Crystal, Case, Theory, Length of the Al–P bond to the leaving group [angstrom], abs(ν_imag) [1/cm]
the first transition state in the aqueous cleavage of the Al-P bond of AlCl2(H2O)-PH2 (a cluster model of AlP) by H3PO4, "3 further explicit waters, etchant at 1 mol/L, a path on which the metal first binds the new group; at this point: H transfer", B3LYP-D4/C-PCM, 2.442, 953